Sr2HfTiO6 (Amm2, No. 38) by PBEsol → volume 12.9 Å³/atom
Zn2SSe (P-6m2, No. 187), at 4 GPa by r²SCAN → volume 17.0 Å³/atom
MgZnO2 (P-3m1, No. 164) by r²SCAN → volume 9.5 Å³/atom
SnGeS2 (Pmn21), at 8 GPa by rVV10 → volume 20.5 Å³/atom